ZnSiN$_{2}$ (space group #156) | mBJ | mean electron effective mass 0.29 electron masses
Fe$_{2}$CuAuAs$_{2}$ (space group #115) | GGA-PBE | density 9.509 g/cm³ | mean distance to the nearest neighbour 2.491 Å | lattice constant a 3.517 Å | lattice constant c 7.372 Å | mean distance from the Fe site to its 9 nearest neighbours 2.638 Å
MnIrSr$_{2}$O$_{6}$ (space group #14) | PBE+U | largest spin moment on one atom 4.430 μB
Si$_{4}$C (space group #8), +0.5% biaxial strain in the (0001) plane | r²SCAN | longest distance from C to its first shell of neighbours 2.126 Å
Sn$_{2}$NiCo (space group #26), on the lattice of CoNiGe2 | r²SCAN | mean distance to the nearest neighbour 2.348 Å | mean distance from the Sn site to its first shell of neighbours 2.462 Å
double perovskite InNaCs$_{2}$Cl$_{6}$, -0.8% biaxial strain in the (001) plane | PET-OMAD-S+D3(BJ) (machine-learned potential) | volume 27 Å³ per atom
TiNbO4 (space group P21) | GGA-PBEsol | volume 10 Å³ per atom
Nb$_{2}$Hf$_{3}$Ti$_{2}$C$_{7}$ (space group #44), at 10 GPa | PET-MAD-S 1.6 (machine-learned potential) | volume 11 Å³ per atom